crystal, symmetry, system, functional, remark, result
"a single Cu adatom at a close-packed step, with Bi in every second site of its edge, of Cu(100)", -, -, GGA-PBEsol, "the adatom is metastable, as it's lower once it enters or rearranges the surface; the added element's arrangement is assumed", E(step foot) − E(terrace) -0.367 eV
amorphous InGaZnO4 (cooled at 270 K/ps), -, "O atom (bonded to 2 Ga and 1 Zn; 2.58 Å from the defect) at an O vacancy (charge +2; the missing O was bonded to 2 In, 1 Ga and 1 Zn; nearest metals In at 2.3 Å, Zn at 2.5 Å, In at 3.0 Å, Ga at 3.3 Å and Ga at 3.4 Å)", LAK on r²SCAN geometries, such values missed their lab check; a learned potential made the glass; includes a lasting rearrangement of the glass, electric quadrupole coupling constant C_Q of the O-17 nucleus 5.19 MHz
gas-phase dissociation HfH(NMe2)2⁻ → HfH(NMe2) + NMe2⁻, -, -, ωB97M-V//ωB97X-D3(BJ), not checked against measurements; the spin-orbit correction may lower a closed shell slightly too much, dissociation energy D_0 3.51 eV
"Br-adsorbed Al(110) (θ = 13.3 Br/nm², initially adsorbate-free surface)", -, 0.90 nm² surface cell, r²SCAN+rVV10, "a rebuilt layer, which a real surface needn't reach", "mean Bader charge before the modification, lifted surface Al bonded to 4 Br of the added atoms -0.07 e; mean Bader charge after the modification, lifted surface Al bonded to 4 Br of the added atoms 2.37 e"
gaseous MgCl(OMe), -, name: chloro(methoxo)magnesium, ωB97X-D3(BJ), -, Hirshfeld charge on Mg 0.76 e; Hirshfeld charge on Cl -0.36 e; total Hirshfeld charge of the OCH₃ ligand -0.40 e
homogeneous gas reaction SiH₂Cl₂ + CH₃ → SiH₂Cl + CH₃Cl (abstraction route), -, -, transition-state theory with Eckart tunneling on PW6B95-D3(BJ)//ωB97X-D3(BJ), -, base-10 logarithm of the limiting high-pressure rate constant k∞ in cm³ molecule⁻¹ s⁻¹ at 100 °C -29.1; base-10 logarithm of the limiting high-pressure rate constant k∞ in cm³ molecule⁻¹ s⁻¹ at 200 °C -25.4; base-10 logarithm of the limiting high-pressure rate constant k∞ in cm³ molecule⁻¹ s⁻¹ at 300 °C -23.0; base-10 logarithm of the limiting high-pressure rate constant k∞ in cm³ molecule⁻¹ s⁻¹ at 400 °C -21.3
[MoO(H₂O₂)(O₂)₂(H₂O)](aq), -, "roughly pentagonal bipyramidal, singlet, ligand bound by 4 O and 1 OH, protonated at O and coordinated O; ligand, in any protonation state: peroxide", ωB97M-V/SMD//B3LYP-D4 with no outer waters, -, highest occupied molecular orbital (HOMO) energy -9.868 eV; E_LUMO (possibly a diffuse state) -0.041 eV; solvation free energy (continuum model) -138.2 kJ mol⁻¹; net dipole moment 10.68 D
pristine CoO(100) surface, -, "reaction Co* + 2 HCOOH(g) → Co vacancy holding 2 H + Co(HCOO)2(g) at a top Co atom (originally bonded to 5 O), 1.42 nm² surface cell", HSE06-D3(BJ)//r²SCAN+rVV10, r2SCAN+rVV10 missed its lab check on which materials etch; a structure isn't fully relaxed, overall energy of reaction per atom etched 0.70 eV
"freestanding HfO₂ membrane with (010) faces and 6 cation layers, derived from the monoclinic P21/c polymorph", -, "pristine surface, (1×2) cell", LDA on r²SCAN+rVV10 geometries, not checked against measurements, γ_surf (mean of both faces) 1.7 J m-2; relative energy ΔE referenced to monoclinic P21/c bulk 475.0 meV per cation; magnitude of the vacuum-level step across the film 0.00 eV
gas-phase dissociation InMe(iBu) → InMe + iBu, -, -, r²SCAN-D4//ωB97X-D3(BJ), not checked against measurements, bond dissociation energy at 0 K 0.92 eV
electron-impact ion-pair formation from gas-phase WSCl₂ giving WCl₂⁺ and S⁻, -, -, r²SCAN-D4//ωB97X-D3(BJ), not checked against measurements; a ground state's spin is unsure, thermochemical threshold at 0 K 11.52 eV
an adatom of S on free-standing monolayer WS2 (2H) under 2% biaxial tension, -, -, rev-vdW-DF2, not checked against measurements, binding energy of the free neutral atom to the sheet (positive if bound) 1.99 eV
"fluorinated α-Al₂O₃(0001), θ(F) = 10.2 nm⁻²", -, "ligand transfer F* + SiCl4 → Cl* + SiFCl3, which hands Cl to a top Al atom (originally bonded to 2 O and 2 F), 1.37 nm² surface cell", r²SCAN+rVV10, the starting site has a lower form, d(Cl–Al) of the new bond in the product 2.06 Å
a-MoO₃ with 4.1 OH/nm² (Mo native oxide model), -, "reaction Mo(NtBu)2(NMe2)2 → Mo(NtBu)2(NMe2)* + NMe2* (Mo(NtBu)2(NMe2)2 = bis(tert-butylimido)bis(dimethylamido)molybdenum), 1.46 nm² supercell", rev-vdW-DF2//r²SCAN+rVV10, "r2SCAN+rVV10 missed its lab check on barriers; from a constrained structure, not a true saddle; one patch of a glass that a learned potential made", transition-state energy relative to the separated reactants -0.66 eV
gas-phase reaction e + SnH₂(OH₂) → H₂O⁺ + SnH₂ + 2e, -, -, CCSD(T)//ωB97X-D3(BJ), not checked against measurements, thermochemical threshold at 0 K 12.99 eV
acid hydrolysis of the Hf–N bond by aqueous H₃O⁺ in the Hf(OH)₃-NH₂ cluster model of an oxidized hafnium nitride surface, -, "hydrolytic pathway, 1 M etchant, 3 added explicit waters", ωB97M-V/SMD//B3LYP-D4, "this method missed its lab check; the change with temperature is unreliable; the metal has fewer neighbors than in many solids, so may react far more easily than its film; the metal may hold too few waters; ωB97M-V's barriers on metals are below measured ones", "ΔG‡(80 °C, largest rise from reactants or any earlier minimum) 52.4 kJ mol⁻¹; decadic logarithm of the Eyring–Polanyi rate per bond in s⁻¹ at 80 °C with etchant at 1 mol dm⁻³ 5.1; ΔG‡(160 °C, largest rise from reactants or any earlier minimum) 52.6 kJ mol⁻¹; decadic logarithm of the Eyring–Polanyi rate per bond in s⁻¹ at 160 °C with etchant at 1 mol dm⁻³ 6.6"
gaseous Pd(EtCp)2, -, -, r²SCAN-D4//PBE0-D3(BJ), a ground state's spin is unsure, E(singlet) − E(triplet) -0.7 kJ mol⁻¹
gas-phase addition reaction of RuOF₄ with CH₃OH giving Ru(CH₃O)(OH)F₄, -, -, transition-state theory with Eckart tunneling on ωB97M-V//ωB97X-D3(BJ), "not checked against measurements; spin-contaminated; needs a change of spin, so may be far slower; may be far slower at low pressure", log10(k∞/cm³ molecule⁻¹ s⁻¹) at 100 °C on the triplet surface -25.8; log10(k∞/cm³ molecule⁻¹ s⁻¹) at 200 °C on the triplet surface -23.2; log10(k∞/cm³ molecule⁻¹ s⁻¹) at 300 °C on the triplet surface -21.4; log10(k∞/cm³ molecule⁻¹ s⁻¹) at 400 °C on the triplet surface -20.1
"H-covered bixbyite In₂O₃(111) (20.3 H/nm², initially bare)", -, 1.78 nm² surface cell, r²SCAN+rVV10, "a rebuilt layer, which a real surface needn't reach; electrons probably enter the slab's conduction band, so it's sensitive to the cell and method", "mean net atomic charge (Bader) before modification, surface In that gains 1 added H neighbours 1.90 e; mean QTAIM (Bader) atomic charge of surface In in the modified surface, 1 added H attached 1.70 e; starting mean length of the surviving In–O back bonds at surface In to which 1 added H will be bonded 2.165 Å; mean interatomic distance along intact In–O back bonds in the modified surface, for surface In binding 1 added H 2.211 Å"
"B–O bond scission in aqueous B(OH)₂-OB(OH)₂, a molecular model of B₂O₃, by H2O with the aid of H₃PO₄", -, "3 added explicit waters, c(etchant) = 1 mol/L, along the associative path", r²SCAN-D4/SMD//B3LYP-D4, this method missed its lab check; the change with temperature is unreliable, decadic logarithm of the Eyring–Polanyi rate per bond in s⁻¹ at 80 °C with etchant at 1 mol dm⁻³ 5.6; decadic logarithm of the Eyring–Polanyi rate per bond in s⁻¹ at 160 °C with etchant at 1 mol dm⁻³ 5.1
hydroxylated m-ZrO₂(1̄11) slab with 4.5 bridge-bonded OH per nm² of surface, -, surface Zr atom (bonded to 6 O; 1.7 Å below the surface's top heavy atom; one of 3 alike), r²SCAN on r²SCAN+rVV10 geometries, -, "ground-state Bader charge of Zr 2.62 e; Q_Bader of Zr (final state, incl. core-hole charge) 2.67 e"
ferroelectric LiNbO3, R3c, In on Nb's site, r²SCAN, the spin is unsure, "unpaired-electron count n_unp at a net charge of +4 2; unpaired-electron count n_unp at a net charge of +3 1; unpaired-electron count n_unp at a net charge of +2 0.0; unpaired-electron count n_unp at a net charge of -1 1; unpaired-electron count n_unp at a net charge of -2 0.0; on-site magnetic moment of In in the +4 charge state, integrated over the PAW sphere -0.01 Bohr magnetons"
gas-phase dissociative ionization e⁻ + SeCl(SMe) → Se(SMe) + Cl⁺ + 2 e⁻, -, -, PBE0-D3(BJ)//ωB97X-D3(BJ), not checked against measurements, thermochemical threshold at 0 K 15.37 eV
reaction SiO* → O* + Si* on Ru/Si-terminated CsCl-type RuSi(110), -, -, optB88-vdW//rev-vdW-DF2, the same calculation in rev-vdW-DF2 missed its lab check; a pose that displaces a surface atom is lower, reaction barrier measured from the adsorbed reactant 0.82 eV